With GGA-PBEsol, we obtain for ordered CdAs$_{1.5}$P$_{0.5}$ in C2, No. 5 a heat of formation of 0.0 eV per atom.
Calculations on a S dopant on an As site ($\mathrm{S_{As}}$) (site 4 of 5) in Al$_{7}$P$_{2}$As$_{5}$ in R3m, No. 160 (on 1 of 15 sublattice sites) with r²SCAN (remark: doubtful) yield a total magnetization of the cell of 0.107 Bohr magnetons and a max. atomic spin moment m$_{s}$ of 0.008 Bohr magnetons.
With GGA-PBE, we obtain for a neutral Ga vacancy defect ($\mathrm{Vac_{Ga}}$) (site 2 of 6) in Ga$_{3}$As$_{2}$Sb in P3m1, No. 156 (36-atom supercell) a mean radial displacement of the defect's first coordination shell (positive outward) of -0.176 angstrom and a greatest distance moved by any host atom of 0.280 angstrom.
With DFT-LDA, we obtain for PdCo$_{2}$ in P-3m1, No. 164 an average DOS within approximately ±0.4 eV of the Fermi level of 1.065 states/eV per atom, a spin polarization near E$_{F}$ of -44.49 % and a max. atomic spin moment m$_{s}$ of 1.668 Bohr magnetons.
With PBEsol+D3(BJ), we obtain for α-quartz silica(0001) in P3$_{2}$21, No. 154 (film thickness 10.9 Å) a VBM depth below vacuum of 8.4 eV. Measurements on SiO2 (amorphous) find an ionisation energy of 9.4 eV.
Calculations on wurtzite zinc selenide(10-10) in P6$_{3}$mc, No. 186 (film thickness 10.3 Å) with PBE+U yield a calculated band gap of 2.1 eV. As measured, bulk ZnSe (wurtzite, P63mc) has a band gap of 2.83 eV.
With GGA-PBEsol, we obtain for GeSiN$_{2}$O(0 1 0) in Cc, No. 9 (film thickness 5.6 Å) a calculated E$_{g}$^dir of 2.131 eV.
Calculations on a neutral As vacancy defect ($\mathrm{Vac_{As}}$) in Ni$_{2}$SrAs$_{2}$ in I4/mmm, No. 139 ((001) biaxial strain ε = +3% (indexed on the ordered crystal's axes), 25 atoms per cell) with r²SCAN yield an average DOS within approximately ±0.4 eV of the Fermi level of 0.548 states/eV per atom.
Calculations on a S dopant on a N site ($\mathrm{S_{N}}$) in Hf$_{4}$C$_{3}$N in Cmmm, No. 65 (on 1 of 4 sublattice sites) with GGA-PBEsol yield an average DOS within approximately ±0.4 eV of the Fermi level of 0.200 states/eV per atom.
With PET-OMat-S (machine-learned potential), we obtain for SnCuNi$_{2}$(1 0 0) in Ama2, No. 40 (film thickness 8.5 Å) a surface energy of 1.2 J/m².
Calculations on a (110) thin film of aluminum arsenide (thickness t ≈ 12 Å) with GGA-PBE yield a VBM depth below vacuum of 5.2 eV.
Calculations on a Mg dopant on a Ga site ($\mathrm{Mg_{Ga}}$) (site 2 of 5) in ordered GaP$_{0.8}$As$_{0.2}$ in Cm, No. 8 (on 1 of 15 sublattice sites) with PET-MAD-S 1.6+D3(BJ) (machine-learned potential) yield a ΔE$_{sub}$ of 0.3 eV.
With HSE, we obtain for the (11-20) surface of Cu2GaAlO4 in P-3m1 (7.3 Å film) a VBM depth below vacuum of 5.5 eV.
With PBE0@PBE, we obtain for HgNa$_{2}$O$_{2}$(1 1 0) in I4/mmm, No. 139 (film thickness 7.4 Å) a calculated E$_{g}$^dir of 4.282 eV.
Calculations on NiAs-type chromium monotelluride(11-20) in P6$_{3}$/mmc, No. 194 (film thickness 8.1 Å) with DFT-LDA yield a magnetization M of 1.7 μB per atom.
Calculations on beta-strontium disilicide(1 1 0) (film thickness 4.7 Å) with PBE+D3 yield an average DOS within approximately ±0.2 eV of the Fermi level of 0.341 states/eV per atom.